HISS+SOC run on rhombohedral IrAgNi2Al4 [R-3m] finished: density of states within about 0.2 eV of the Fermi energy = 0.220 states/eV per atom